Simulation summary

Formula & Space group & Case & Method & Remark & Result \\
\hline
Sr2TiRuO6 & I4/m, No. 87 & at 20 gigapascals & GGA-PBEsol & - & lowest zone-centre optic mode frequency (negative when imaginary) 61.82 cm^-1 \\
InHCl & Immm, No. 71 & - & r2SCAN meta-GGA & doubtful: it relaxed to a cell whose proportions differ from the given one's by over 8% & lowest zone-centre optic mode frequency (negative when imaginary) -95.58 cm^-1; average electronic part of the relative permittivity 2.976; isotropically averaged refractive index n(λ → ∞) 1.725 \\